First-principles data

With Boltzmann equation in r²SCAN, we obtain for BaCaMgWN$_4$ (space group P2$_1$/c) a relative coherence contribution to the lattice thermal conductivity at 300 K (BTE, r2SCAN) of 9.21 %, a ratio of κ$_L$ in the most conductive direction to that in the least conductive at 300 K (Boltzmann transport, r²SCAN) of 1.64, a r2SCAN BTE phonon thermal conductivity κ$_{ph}$ in the direction of poorest heat conduction at 300 K of 3.02 W/(m K), a mode-averaged phonon linewidth normalized by frequency at 300 K with the r2SCAN meta-GGA of 2.0 % and a BTE-calculated mean phonon thermal conductivity κ$_{ph}$ at 300 K using the r²SCAN functional of 3.88 W/(m K).

With r2SCAN meta-GGA, we obtain for Cs6Rb2HfSnO8 (space group P1) a mean atomic volume of 25.3 Å³/atom.